Computed values

With DD-r²SCANH with spin-orbit coupling, we obtain for SrHBr [P4/nmm, no. 129] a computed electronic band gap of 5.9 eV.

Calculations on Hg2Zn2TeSe3 [C2, no. 5] with DFT-HSE06 yield a computed electronic band gap of 0.9 eV.

Calculations on NiAsS [P213] with DFT-HSE06 yield a computed electronic band gap of 0.0 eV.

Calculations on K2Pb2O3 [I213, no. 199] with DD-r²SCANH with spin-orbit coupling yield a computed electronic band gap of 2.3 eV.

Calculations on Cs4Te2Se3S [P1] with DD-RSH-CAM with spin-orbit coupling yield a computed electronic band gap of 2.2 eV.

With DFT-HSE06, we obtain for Rb2HgS2 [Pbam] a computed electronic band gap of 3.2 eV.

With DFT-HSE06, we obtain for Sm3NbO7 [C2221, no. 20] (remark: 4f levels left out) a computed electronic band gap of 4.4 eV.

Calculations on Ba3WO6 [P21/c, no. 14] with DFT-HSE06 yield a computed electronic band gap of 4.3 eV.